Computed values

crystal; system; method; remark; CBM depth below vacuum [eV]
Ge4 S1 Se2 Te1; isolated sheet; revTPSS; doubtful; 3.27